DFT results

At the r²SCAN level, Mn4As3 in C2/m shows a shear modulus of 38 GPa and a Young's modulus of 95 GPa.